Simulation summary

YRu2Ge2 (I4/mmm), (100) surface, 8.4 Å film
functional: HSE06 hybrid DFT
remark: doubtful: it includes the strain energy of another functional's geometry
surface energy per unit area: 2.2 J/m^2

Ca2ZrO4 (Pbam), (100) surface, film thickness 5.7 Å
functional: HSE06 hybrid DFT
surface energy per unit area: 1.5 J/m^2

Ti6TaIn5 (Cmmm), (010) surface, film thickness 19.7 Å
functional: r2SCAN meta-GGA
surface energy per unit area: 1.3 J/m^2

Cd3ZnS3Se (Cm), (010) surface, film thickness 4.1 Å
functional: r2SCAN+D3(BJ)
remark: doubtful: it includes the strain energy of another functional's geometry
surface energy per unit area: 0.4 J/m^2

BeZnS2 (Pna21), (100) surface, film thickness 15.5 Å
functional: WC
remark: doubtful: it includes the strain energy of another functional's geometry
surface energy per unit area: 0.7 J/m^2

MoSi2-type Ti2Pd, (101) surface, film thickness 8.8 Å
functional: mBEEF
remark: doubtful: it includes the strain energy of another functional's geometry
surface energy per unit area: 2.1 J/m^2

Pd2AgSn (Fm-3m), (110) surface, 4.5 Å film
functional: r2SCAN meta-GGA
surface energy per unit area: 1.0 J/m^2

TiTaMoIr (F-43m), (110) surface, film thickness 6.6 Å
functional: r2SCAN meta-GGA
surface energy per unit area: 2.9 J/m^2

Ag2Au2AsF (Fdd2), (010) surface, 7.1 Å film
functional: DFT (PBEsol)
surface energy per unit area: 0.2 J/m^2

SrCu2As2 (P4/nmm), (100) surface, film thickness 8.5 Å
functional: SevenNet-l3i5 (machine-learned potential)
surface energy per unit area: 0.6 J/m^2

Cd3Zn2S3Se2 (Imm2), (100) surface, film thickness 6.0 Å
functional: r2SCAN+rVV10
remark: doubtful: it includes the strain energy of another functional's geometry
surface energy per unit area: 0.6 J/m^2

SrY2Ni4Ga2 (C2/m), (001) surface, film thickness 7.8 Å
functional: r2SCAN meta-GGA
surface energy per unit area: 1.5 J/m^2